Computed values

formula	space group	system	functional	electronic DOS in a window of about ±0.4 eV centered on the Fermi energy [states/eV per atom]
CsCl-type RuSi	Pm-3m	In substituting for Ru, 1 in 16	PBEsol	0.279